Simulation summary

Within HSE06, tetragonal Ga5 Mn2 Ti1 [I4/mmm] (remark: doubtful: it includes the strain energy of another functional's geometry) is found to have an energy of formation of -0.19 eV/atom.